Computed values

compound & symmetry & system & theory & result \\
\hline
NbGe3 & I4/mmm & - & GGA-PBE & density of states N(E) averaged over approximately E$_{F}$ ± 0.2 eV 0.754 states/eV per atom; average band velocity magnitude at E$_{F}$ 4.857 10⁵ m/s \\
body-centered cubic niobium & - & under uniaxial strain of -3% in the [110] direction & GGA-PBE & density of states N(E) averaged over approximately E$_{F}$ ± 0.2 eV 1.504 states/eV per atom; average band velocity magnitude at E$_{F}$ 5.556 10⁵ m/s \\
TiAg$_{2}$Al & P4mm & - & GGA-PBE & density of states N(E) averaged over approximately E$_{F}$ ± 0.2 eV 0.610 states/eV per atom; average band velocity magnitude at E$_{F}$ 3.929 10⁵ m/s \\
NiCuSn & P3m1 & - & r²SCAN & density of states N(E) averaged over approximately E$_{F}$ ± 0.2 eV 0.528 states/eV per atom; average band velocity magnitude at E$_{F}$ 6.053 10⁵ m/s; orientationally averaged unscreened plasma frequency 6.474 eV; ħω_p,ab 6.489 eV; Drude ħω_p (c-axis component) 6.444 eV; direction-averaged ρλ 8.442 10⁻¹⁶ Ω m² \\
lanthanum hexaboride & Pm$\bar{3}$m & - & LDA & density of states N(E) averaged over approximately E$_{F}$ ± 0.2 eV 0.135 states/eV per atom \\
D022 niobium trialuminide & - & - & r²SCAN & density of states N(E) averaged over approximately E$_{F}$ ± 0.2 eV 0.116 states/eV per atom; G$_{H}$ 115.3 GPa; Young's modulus (Voigt–Reuss–Hill average) 269.9 GPa; elastic constant C$_{11}$ 265.5 GPa; elastic constant C$_{12}$ 100.6 GPa; elastic constant C$_{13}$ 51.07 GPa \\
Co$_{2}$ZrSi$_{2}$ & I4/mmm & - & r2SCAN+rVV10 & density of states N(E) averaged over approximately E$_{F}$ ± 0.2 eV 0.433 states/eV per atom \\
ScCu & Pm$\bar{3}$m & using the YCu cell parameters & LDA & density of states N(E) averaged over approximately E$_{F}$ ± 0.2 eV 0.798 states/eV per atom; average band velocity magnitude at E$_{F}$ 4.263 10⁵ m/s; orientationally averaged unscreened plasma frequency 4.659 eV; direction-averaged ρλ 10.79 10⁻¹⁶ Ω m² \\